First-principles data

Compound; Case; Method; Remark; Result
ligand redistribution TaH2(CH3O)3(g) + BH3(g) → TaH3(CH3O)2(g) + BH2OCH3(g); -; collision-limit rate theory on PW6B95-D3(BJ)//ωB97X-D3(BJ); "not checked against measurements; no saddle was found, and the real rate may be far lower; the pair may be trapped as a complex"; "log10 of an upper bound on the high-pressure-limit rate coefficient in cm³ molecule⁻¹ s⁻¹ at 100 °C -9.2; log10 of an upper bound on the high-pressure-limit rate coefficient in cm³ molecule⁻¹ s⁻¹ at 200 °C -9.2; log10 of an upper bound on the high-pressure-limit rate coefficient in cm³ molecule⁻¹ s⁻¹ at 300 °C -9.1; log10 of an upper bound on the high-pressure-limit rate coefficient in cm³ molecule⁻¹ s⁻¹ at 400 °C -9.1"
ligand redistribution NbH3Cl2(g) + AlH3(g) → NbH4Cl(g) + AlH2Cl(g); -; collision-limit rate theory on r2SCAN-D4//ωB97X-D3(BJ); "not checked against measurements; no saddle was found, and the real rate may be far lower; the pair may be trapped as a complex"; "log10 of an upper bound on the high-pressure-limit rate coefficient in cm³ molecule⁻¹ s⁻¹ at 100 °C -15.4; log10 of an upper bound on the high-pressure-limit rate coefficient in cm³ molecule⁻¹ s⁻¹ at 200 °C -13.8; log10 of an upper bound on the high-pressure-limit rate coefficient in cm³ molecule⁻¹ s⁻¹ at 300 °C -12.8; log10 of an upper bound on the high-pressure-limit rate coefficient in cm³ molecule⁻¹ s⁻¹ at 400 °C -12.1"
ligand redistribution ScH2Br(g) + SiH4(g) → ScH3(g) + SiH3Br(g); -; collision-limit rate theory on PW6B95-D3(BJ)//ωB97X-D3(BJ); "not checked against measurements; no saddle was found, and the real rate may be far lower"; "log10 of an upper bound on the high-pressure-limit rate coefficient in cm³ molecule⁻¹ s⁻¹ at 100 °C -30.5; log10 of an upper bound on the high-pressure-limit rate coefficient in cm³ molecule⁻¹ s⁻¹ at 200 °C -26.0; log10 of an upper bound on the high-pressure-limit rate coefficient in cm³ molecule⁻¹ s⁻¹ at 300 °C -23.1; log10 of an upper bound on the high-pressure-limit rate coefficient in cm³ molecule⁻¹ s⁻¹ at 400 °C -21.0"
gas-phase reaction SnCl2 + (CH3)3CNH2 → Sn((CH3)3CNH)Cl + HCl; -; collision-limit rate theory on PBE0-D3(BJ)//ωB97X-D3(BJ); "the same calculation in ωB97M-V missed its lab check on rates; no saddle was found, and the real rate may be far lower"; "log10 of an upper bound on the high-pressure-limit rate coefficient in cm³ molecule⁻¹ s⁻¹ at 100 °C -21.5; log10 of an upper bound on the high-pressure-limit rate coefficient in cm³ molecule⁻¹ s⁻¹ at 200 °C -19.3; log10 of an upper bound on the high-pressure-limit rate coefficient in cm³ molecule⁻¹ s⁻¹ at 300 °C -17.8; log10 of an upper bound on the high-pressure-limit rate coefficient in cm³ molecule⁻¹ s⁻¹ at 400 °C -16.8"
protonolysis reaction InCl3(g) + H2O2(g) → In(OOH)Cl2(g) + HCl(g); -; collision-limit rate theory on ωB97M-V//ωB97X-D3(BJ); "this method missed its lab check on rates; no saddle was found, and the real rate may be far lower"; "log10 of an upper bound on the high-pressure-limit rate coefficient in cm³ molecule⁻¹ s⁻¹ at 100 °C -20.7; log10 of an upper bound on the high-pressure-limit rate coefficient in cm³ molecule⁻¹ s⁻¹ at 200 °C -18.3; log10 of an upper bound on the high-pressure-limit rate coefficient in cm³ molecule⁻¹ s⁻¹ at 300 °C -16.7; log10 of an upper bound on the high-pressure-limit rate coefficient in cm³ molecule⁻¹ s⁻¹ at 400 °C -15.6"
ligand redistribution IrCl3(g) + AlI3(g) → IrCl2I(g) + AlClI2(g); -; collision theory for hard spheres 5 Å across; "not checked against measurements; no saddle was found, and the real rate may be far lower; the pair may be trapped as a complex"; "log10 of an upper bound on the high-pressure-limit rate coefficient in cm³ molecule⁻¹ s⁻¹ at 100 °C -9.8; log10 of an upper bound on the high-pressure-limit rate coefficient in cm³ molecule⁻¹ s⁻¹ at 200 °C -9.7; log10 of an upper bound on the high-pressure-limit rate coefficient in cm³ molecule⁻¹ s⁻¹ at 300 °C -9.7; log10 of an upper bound on the high-pressure-limit rate coefficient in cm³ molecule⁻¹ s⁻¹ at 400 °C -9.6"
protonolysis reaction In(CH3O)2Cl(g) + CH3OH(g) → In(CH3O)3(g) + HCl(g); -; collision-limit rate theory on PW6B95-D3(BJ)//ωB97X-D3(BJ); "the same calculation in ωB97M-V missed its lab check on rates; no saddle was found, and the real rate may be far lower"; "log10 of an upper bound on the high-pressure-limit rate coefficient in cm³ molecule⁻¹ s⁻¹ at 100 °C -24.0; log10 of an upper bound on the high-pressure-limit rate coefficient in cm³ molecule⁻¹ s⁻¹ at 200 °C -21.2; log10 of an upper bound on the high-pressure-limit rate coefficient in cm³ molecule⁻¹ s⁻¹ at 300 °C -19.3; log10 of an upper bound on the high-pressure-limit rate coefficient in cm³ molecule⁻¹ s⁻¹ at 400 °C -18.0"
gas-phase exchange reaction of (TMEDA)CoCl2 with AlH(CH3)2 yielding (TMEDA)CoHCl and Al(CH3)2Cl; tmeda: tetramethylethylenediamine; collision-limit rate theory on PBE0-D3(BJ)//ωB97X-D3(BJ); "not checked against measurements; no saddle was found, and the real rate may be far lower"; "log10 of an upper bound on the high-pressure-limit rate coefficient in cm³ molecule⁻¹ s⁻¹ at 100 °C -10.4; log10 of an upper bound on the high-pressure-limit rate coefficient in cm³ molecule⁻¹ s⁻¹ at 200 °C -10.1; log10 of an upper bound on the high-pressure-limit rate coefficient in cm³ molecule⁻¹ s⁻¹ at 300 °C -9.9; log10 of an upper bound on the high-pressure-limit rate coefficient in cm³ molecule⁻¹ s⁻¹ at 400 °C -9.7"
ligand redistribution ScHBr2(g) + AlH3(g) → ScH2Br(g) + AlH2Br(g); -; collision-limit rate theory on CCSD(T)//ωB97X-D3(BJ); "not checked against measurements; no saddle was found, and the real rate may be far lower; the pair may be trapped as a complex"; "log10 of an upper bound on the high-pressure-limit rate coefficient in cm³ molecule⁻¹ s⁻¹ at 100 °C -18.8; log10 of an upper bound on the high-pressure-limit rate coefficient in cm³ molecule⁻¹ s⁻¹ at 200 °C -16.6; log10 of an upper bound on the high-pressure-limit rate coefficient in cm³ molecule⁻¹ s⁻¹ at 300 °C -15.1; log10 of an upper bound on the high-pressure-limit rate coefficient in cm³ molecule⁻¹ s⁻¹ at 400 °C -14.1"
ligand redistribution WH2F4(g) + BH3(g) → WH3F3(g) + BH2F(g); -; collision theory for hard spheres 5 Å across; "not checked against measurements; no saddle was found, and the real rate may be far lower"; "log10 of an upper bound on the high-pressure-limit rate coefficient in cm³ molecule⁻¹ s⁻¹ at 100 °C -9.2; log10 of an upper bound on the high-pressure-limit rate coefficient in cm³ molecule⁻¹ s⁻¹ at 200 °C -9.2; log10 of an upper bound on the high-pressure-limit rate coefficient in cm³ molecule⁻¹ s⁻¹ at 300 °C -9.1; log10 of an upper bound on the high-pressure-limit rate coefficient in cm³ molecule⁻¹ s⁻¹ at 400 °C -9.1"
the gas-phase protolysis Ni(tmeda)Cl2 + (CH3)2NNH2 → Ni(CH3N(CH3)NH)(tmeda)Cl + HCl; tmeda: tetramethylethylenediamine; collision-limit rate theory on PBE0-D3(BJ)//ωB97X-D3(BJ); "the same calculation in ωB97M-V missed its lab check on rates; no saddle was found, and the real rate may be far lower; a ground state's spin is unsure"; "log10 of an upper bound on the high-pressure-limit rate coefficient in cm³ molecule⁻¹ s⁻¹ at 100 °C -29.5; log10 of an upper bound on the high-pressure-limit rate coefficient in cm³ molecule⁻¹ s⁻¹ at 200 °C -25.6; log10 of an upper bound on the high-pressure-limit rate coefficient in cm³ molecule⁻¹ s⁻¹ at 300 °C -23.1; log10 of an upper bound on the high-pressure-limit rate coefficient in cm³ molecule⁻¹ s⁻¹ at 400 °C -21.3"
ligand redistribution GaH2(CH3)(g) + BH3(g) → GaH3(g) + BH2CH3(g); -; collision-limit rate theory on PBE0-D3(BJ)//ωB97X-D3(BJ); "not checked against measurements; no saddle was found, and the real rate may be far lower; the pair may be trapped as a complex"; "log10 of an upper bound on the high-pressure-limit rate coefficient in cm³ molecule⁻¹ s⁻¹ at 100 °C -9.2; log10 of an upper bound on the high-pressure-limit rate coefficient in cm³ molecule⁻¹ s⁻¹ at 200 °C -9.1; log10 of an upper bound on the high-pressure-limit rate coefficient in cm³ molecule⁻¹ s⁻¹ at 300 °C -9.1; log10 of an upper bound on the high-pressure-limit rate coefficient in cm³ molecule⁻¹ s⁻¹ at 400 °C -9.1"
the gas-phase protolysis In(NH2)2Cl + NH3 → In(NH2)3 + HCl; -; collision-limit rate theory on PW6B95-D3(BJ)//ωB97X-D3(BJ); "the same calculation in ωB97M-V missed its lab check on rates; no saddle was found, and the real rate may be far lower"; "log10 of an upper bound on the high-pressure-limit rate coefficient in cm³ molecule⁻¹ s⁻¹ at 100 °C -26.1; log10 of an upper bound on the high-pressure-limit rate coefficient in cm³ molecule⁻¹ s⁻¹ at 200 °C -22.5; log10 of an upper bound on the high-pressure-limit rate coefficient in cm³ molecule⁻¹ s⁻¹ at 300 °C -20.2; log10 of an upper bound on the high-pressure-limit rate coefficient in cm³ molecule⁻¹ s⁻¹ at 400 °C -18.5"
the gas-phase ligand exchange TaH2Br3 + BH3 → TaH3Br2 + BH2Br; -; collision-limit rate theory on PBE0-D3(BJ)//ωB97X-D3(BJ); "not checked against measurements; no saddle was found, and the real rate may be far lower; the pair may be trapped as a complex"; "log10 of an upper bound on the high-pressure-limit rate coefficient in cm³ molecule⁻¹ s⁻¹ at 100 °C -17.1; log10 of an upper bound on the high-pressure-limit rate coefficient in cm³ molecule⁻¹ s⁻¹ at 200 °C -15.1; log10 of an upper bound on the high-pressure-limit rate coefficient in cm³ molecule⁻¹ s⁻¹ at 300 °C -13.7; log10 of an upper bound on the high-pressure-limit rate coefficient in cm³ molecule⁻¹ s⁻¹ at 400 °C -12.8"
InCl3 + (CH3)3CNH2 → In((CH3)3CNH)Cl2 + HCl (protonolysis, gas phase); -; collision-limit rate theory on PBE0-D3(BJ)//ωB97X-D3(BJ); "the same calculation in ωB97M-V missed its lab check on rates; no saddle was found, and the real rate may be far lower; the pair may be trapped as a complex"; "log10 of an upper bound on the high-pressure-limit rate coefficient in cm³ molecule⁻¹ s⁻¹ at 100 °C -21.9; log10 of an upper bound on the high-pressure-limit rate coefficient in cm³ molecule⁻¹ s⁻¹ at 200 °C -19.4; log10 of an upper bound on the high-pressure-limit rate coefficient in cm³ molecule⁻¹ s⁻¹ at 300 °C -17.8; log10 of an upper bound on the high-pressure-limit rate coefficient in cm³ molecule⁻¹ s⁻¹ at 400 °C -16.7"
the gas-phase insertion Al(CH3)2Cl + GeH2 → Al(GeH2Cl)(CH3)2; -; collision theory for hard spheres 5 Å across; "not checked against measurements; no saddle was found, and the real rate may be far lower; may be far slower at low pressure"; "log10 of an upper bound on the high-pressure-limit rate coefficient in cm³ molecule⁻¹ s⁻¹ at 100 °C -9.5; log10 of an upper bound on the high-pressure-limit rate coefficient in cm³ molecule⁻¹ s⁻¹ at 200 °C -9.4; log10 of an upper bound on the high-pressure-limit rate coefficient in cm³ molecule⁻¹ s⁻¹ at 300 °C -9.4; log10 of an upper bound on the high-pressure-limit rate coefficient in cm³ molecule⁻¹ s⁻¹ at 400 °C -9.3"
protonolysis reaction Sc(NH2)2Cl(g) + NH3(g) → Sc(NH2)3(g) + HCl(g); -; collision-limit rate theory on r2SCAN-D4//ωB97X-D3(BJ); "the same calculation in ωB97M-V missed its lab check on rates; no saddle was found, and the real rate may be far lower; the pair may be trapped as a complex"; "log10 of an upper bound on the high-pressure-limit rate coefficient in cm³ molecule⁻¹ s⁻¹ at 100 °C -27.4; log10 of an upper bound on the high-pressure-limit rate coefficient in cm³ molecule⁻¹ s⁻¹ at 200 °C -23.6; log10 of an upper bound on the high-pressure-limit rate coefficient in cm³ molecule⁻¹ s⁻¹ at 300 °C -21.0; log10 of an upper bound on the high-pressure-limit rate coefficient in cm³ molecule⁻¹ s⁻¹ at 400 °C -19.2"
ligand redistribution Zr(C2H5)F3(g) + Zn(C2H5)2(g) → Zr(C2H5)2F2(g) + Zn(C2H5)F(g); -; collision-limit rate theory on CCSD(T)//ωB97X-D3(BJ); "not checked against measurements; no saddle was found, and the real rate may be far lower"; "log10 of an upper bound on the high-pressure-limit rate coefficient in cm³ molecule⁻¹ s⁻¹ at 100 °C -26.3; log10 of an upper bound on the high-pressure-limit rate coefficient in cm³ molecule⁻¹ s⁻¹ at 200 °C -22.7; log10 of an upper bound on the high-pressure-limit rate coefficient in cm³ molecule⁻¹ s⁻¹ at 300 °C -20.4; log10 of an upper bound on the high-pressure-limit rate coefficient in cm³ molecule⁻¹ s⁻¹ at 400 °C -18.7"
protonolysis reaction HfH3I(g) + H2(g) → HfH4(g) + HI(g); -; collision-limit rate theory on ωB97M-V//ωB97X-D3(BJ); "this method missed its lab check on rates; no saddle was found, and the real rate may be far lower"; "log10 of an upper bound on the high-pressure-limit rate coefficient in cm³ molecule⁻¹ s⁻¹ at 100 °C -35.2; log10 of an upper bound on the high-pressure-limit rate coefficient in cm³ molecule⁻¹ s⁻¹ at 200 °C -29.6; log10 of an upper bound on the high-pressure-limit rate coefficient in cm³ molecule⁻¹ s⁻¹ at 300 °C -26.1; log10 of an upper bound on the high-pressure-limit rate coefficient in cm³ molecule⁻¹ s⁻¹ at 400 °C -23.5"
the gas-phase protolysis Zr(NH2)2Cl2 + NH3 → Zr(NH2)3Cl + HCl; -; collision-limit rate theory on PW6B95-D3(BJ)//ωB97X-D3(BJ); "the same calculation in ωB97M-V missed its lab check on rates; no saddle was found, and the real rate may be far lower"; "log10 of an upper bound on the high-pressure-limit rate coefficient in cm³ molecule⁻¹ s⁻¹ at 100 °C -23.4; log10 of an upper bound on the high-pressure-limit rate coefficient in cm³ molecule⁻¹ s⁻¹ at 200 °C -20.4; log10 of an upper bound on the high-pressure-limit rate coefficient in cm³ molecule⁻¹ s⁻¹ at 300 °C -18.4; log10 of an upper bound on the high-pressure-limit rate coefficient in cm³ molecule⁻¹ s⁻¹ at 400 °C -17.0"
the gas-phase protolysis IrCl3 + N2H4 → Ir(NH2NH)Cl2 + HCl; -; collision theory for hard spheres 5 Å across; "not checked against measurements; no saddle was found, and the real rate may be far lower; needs a change of spin, so may be far slower; another path, which needs no crossing of spins, may set the rate"; "log10 k (upper bound, k in cm³ molecule⁻¹ s⁻¹, singlet path, high-pressure limit, 100 °C) -9.4; log10 k (upper bound, k in cm³ molecule⁻¹ s⁻¹, singlet path, high-pressure limit, 200 °C) -9.3; log10 k (upper bound, k in cm³ molecule⁻¹ s⁻¹, singlet path, high-pressure limit, 300 °C) -9.3; log10 k (upper bound, k in cm³ molecule⁻¹ s⁻¹, singlet path, high-pressure limit, 400 °C) -9.3"
ligand redistribution TaH3(CH3O)2(g) + BH3(g) → TaH4(CH3O)(g) + BH2OCH3(g); -; collision-limit rate theory on PW6B95-D3(BJ)//ωB97X-D3(BJ); "not checked against measurements; no saddle was found, and the real rate may be far lower; the pair may be trapped as a complex"; "log10 of an upper bound on the high-pressure-limit rate coefficient in cm³ molecule⁻¹ s⁻¹ at 100 °C -15.7; log10 of an upper bound on the high-pressure-limit rate coefficient in cm³ molecule⁻¹ s⁻¹ at 200 °C -14.0; log10 of an upper bound on the high-pressure-limit rate coefficient in cm³ molecule⁻¹ s⁻¹ at 300 °C -12.9; log10 of an upper bound on the high-pressure-limit rate coefficient in cm³ molecule⁻¹ s⁻¹ at 400 °C -12.1"
the gas-phase protolysis Cu(dmap)2 + H2O2 → Cu(dmap)(OOH) + Hdmap; Hdmap: 1-dimethylamino-2-propanol, dmap: 1-dimethylamino-2-propoxide; collision-limit rate theory on r2SCAN-D4//ωB97X-D3(BJ); "the same calculation in ωB97M-V missed its lab check on rates; no saddle was found, and the real rate may be far lower"; "log10 of an upper bound on the high-pressure-limit rate coefficient in cm³ molecule⁻¹ s⁻¹ at 100 °C -15.3; log10 of an upper bound on the high-pressure-limit rate coefficient in cm³ molecule⁻¹ s⁻¹ at 200 °C -13.5; log10 of an upper bound on the high-pressure-limit rate coefficient in cm³ molecule⁻¹ s⁻¹ at 300 °C -12.3; log10 of an upper bound on the high-pressure-limit rate coefficient in cm³ molecule⁻¹ s⁻¹ at 400 °C -11.5"
the gas-phase protolysis Cu(P(CH3)3)(acac) + HCOOH → Cu(P(CH3)3)(HCOO) + Hacac; Hacac: acetylacetone (enol), acac: acetylacetonate; collision-limit rate theory on PBE0-D3(BJ)//ωB97X-D3(BJ); "the same calculation in ωB97M-V missed its lab check on rates; no saddle was found, and the real rate may be far lower"; "log10 of an upper bound on the high-pressure-limit rate coefficient in cm³ molecule⁻¹ s⁻¹ at 100 °C -9.7; log10 of an upper bound on the high-pressure-limit rate coefficient in cm³ molecule⁻¹ s⁻¹ at 200 °C -9.5; log10 of an upper bound on the high-pressure-limit rate coefficient in cm³ molecule⁻¹ s⁻¹ at 300 °C -9.5; log10 of an upper bound on the high-pressure-limit rate coefficient in cm³ molecule⁻¹ s⁻¹ at 400 °C -9.4"